Computed values

## Nb3SBr7 (space group P3m1)
HSE06 results
calculated least direct gap: 1.60 eV
calculated band gap with spin-orbit coupling: 1.60 eV